[r2SCAN] CdTe, indium at the cadmium position, charge +1, atom: Cd with 4 Te at 2.83 to 2.89 Å, 4.7 Å from the defect: QTAIM atomic charge of Cd in the ground state = 0.60 e, defect-induced change in the Bader charge on cadmium = 0.00 e